CoMn2OS5 (Cm)
functional: HSE
remark: doubtful: it includes the strain energy of another functional's geometry
ΔE_mix vs. C2/m Mn2CoO6 and C2/m Mn2CoS6: 76.87 meV/atom

CoMn2O4S2 (Cm)
functional: HSE
remark: doubtful: it includes the strain energy of another functional's geometry
ΔE_mix vs. C2/m Mn2CoO6 and C2/m Mn2CoS6: 56.60 meV/atom